We ran rev-vdW-DF2 on a neutral copper monovacancy in TiCuAl2 in P1, No. 1 (36-atom supercell, referenced to the pure elements) (remark: doubtful: it includes the strain energy of another functional's geometry) and found that its formation enthalpy is 1.24 eV.
When Ag4TeSe5 in I4/m is calculated with r2SCAN+SOC, the density of states within about 0.2 eV of the Fermi energy is 0.485 states/eV per atom.